DFT results

O vacancy near the amorphous Al₂O₃/amorphous InGa₃Zn₂O₈ interface, 0.8 Å from interface 2 in a-InGa₃Zn₂O₈, coordinated by 1 Al and 2 Ga / HSE06 hybrid DFT (remark: one site in one model) / net spin moment (charge state 0) 0.00 μB / shortest distance across the vacancy, Al-Ga (charge state 0) 2.65 Å
net deposition reaction MoOCl₃ (g) + 3⁄2 H₂ (g) -> Mo (s) + 1⁄2 O₂ (g) + 3 HCl (g) / rev-vdW-DF2 (remark: this method missed its lab check, putting depositions too far uphill) / electronic reaction energy 2.85 eV / reaction free energy with each gas at 1 bar (200 °C) 2.34 eV / reaction free energy with each gas at 1 bar (300 °C) 2.23 eV / reaction free energy with each gas at 1 bar (400 °C) 2.13 eV
InP (space group F-43m), in tension along [221], other stresses relaxed / r2SCAN meta-GGA (remark: this method missed its lab check) / ideal tensile strength (first peak of the true stress) 12.2 GPa / ratio of the ideal strength to the Young's modulus 0.119
a-InGaZnO₄ model prepared by cooling at 270 K/ps, O atom (bonded to 2 In and 1 Zn at 1.93 to 2.13 Å), pristine, quenched model 6 / r²SCAN with semicore states (remark: such values missed their lab check; a learned potential made the glass) / quadrupole coupling C_Q of ¹⁷O 3.71 MHz
dangling bond on an N atom bonded to two Ga and one Al, near Si₃N₄/polar-Al₀.₂₅Ga₀.₇₅N interfaces, 1.0 Å into the Al0.25Ga0.75N from interface 2, the N face, (000-1), of Al0.25Ga0.75N against Si3N4, total charge 0, reaction: N• + H2 → N-H + H / RPBE (remark: one path at one site in one model; the bonds that change differ from those named; the released atom ends up bonded, not free; an end point may not be fully relaxed; the path dips below its start; the path dips below its end; not checked against measurements) / reaction energy (final less initial state) -0.05 eV
reaction NbCp(CO)4(g) + 2 SiH3CH3(g) → NbSi2(s) + 5/3 CH3CCH(g) + 4 CO(g) + 7/6 H2(g) + 2 CH4(g) / CCSD(T) with measured sublimation enthalpies and rev-vdW-DF2's formation energy of the solid / reaction enthalpy at 298 K 1.62 eV
amorphous InGaO_x (In/Ga = 3/1), In atom (bonded to 5 O; 3.94 Å from the defect) at interstitial H (charge +1; as a hydroxyl; nearest metals In at 2.6 Å, In at 2.7 Å, In at 2.8 Å, Ga at 2.9 Å and In at 3.5 Å) / HSE06 on r²SCAN geometries (remark: such values missed their lab check, which had only other elements; a learned potential made the glass) / quadrupole coupling C_Q of ¹¹⁵In -163 MHz
dissociative electron capture by gaseous NHF₂ to give NF₂⁻ and atomic hydrogen / PBE0-D3(BJ)//ωB97X-D3(BJ) (remark: not checked against measurements) / thermochemical threshold energy at 0 K 2.09 eV